Formula, Case, Functional, Remark, Stable charge with the Fermi level at the VBM of amorphous In3GaZn2O8 [e], Stable charge with the Fermi level at the CBM of amorphous In3GaZn2O8 [e]
O_i point defect near the interface of a-HfO2 on a-In3GaZn2O8, "0.4 Å into the amorphous In3GaZn2O8 from interface 1, bonded to 1 Hf + 1 O + 2 Zn at charge 0, bonded to 2 In + 2 Zn at charge -2", r2SCAN, one site in one model; shallow levels aren't counted, 0.00, -2